DFT results

| Compound | Space group | Theory | ΔH_mix relative to SnSi3 (P3m1) and CSi3 (P3m1) [meV per atom] |
|---|---|---|---|
| Sn3CSi12 | No. 156 | GFN1-xTB (tight binding) | -43.45 |